Simulation summary

When the (100) surface of WTi5C6 [C2/m] (6.4 Å film) is calculated with DFT-r2SCAN (remark: doubtful), the DOS near EF (about ±0.2 eV) is 0.301 states/eV per atom.
When a two-dimensional crystal of Sb2SeTe2 is calculated with DFT-PBEsol, the lattice constant a is 4.155 angstrom and the geometric thickness (center to center of the outermost atoms) is 7.232 angstrom.
We ran rev-vdW-DF2 on a neutral missing Se atom (site 2 of 4) in TaW3Se8 [P-6m2] (36-atom simulation cell) and found that its DOS near EF (about ±0.4 eV) is 0.220 states/eV per atom.
We ran DFT-PBE on a two-dimensional crystal of Sb2S3 [C2/m] (2L) and found that its electron affinity (EA) is 4.70 eV.
We ran WC on Li3Ga2AlO6 [C2/m] and found that its formation enthalpy is -2.35 eV/atom.
When corundum-type In2O3 (0001) [R-3c] (film thickness 9.8 Å) is calculated with DFT-r2SCAN, the average nearest-neighbor distance ⟨dNN⟩ is 2.081 angstrom, the film thickness (nucleus to nucleus) is 7.541 angstrom and the closest atom–atom distance is 1.991 angstrom.
When Cu3Al2InO6 [C2/m] is calculated with DFT-r2SCAN, the calculated energy band gap is 1.66 eV.
When neutral Nb on the Ti site in TiNbSi4 [Amm2] (30-atom simulation cell, with respect to the elemental phases) is calculated with AM05 (remark: doubtful: it includes the strain energy of another functional's geometry), the defect formation enthalpy ΔHf is 0.55 eV.